First-principles data

crystal, system, functional, remark, nuclear quadrupole coupling constant C_Q of ¹⁷O [MHz], asymmetry ηQ of the quadrupole coupling tensor
amorphous InGaZnO4 (cooled at 3 K/ps), "O atom (bonded to 1 In and 2 Ga at 1.83 to 2.14 Å), defect-free, quenched sample 4", r2SCAN meta-GGA, such values missed their lab check; a learned potential made the glass, 6.19, 0.14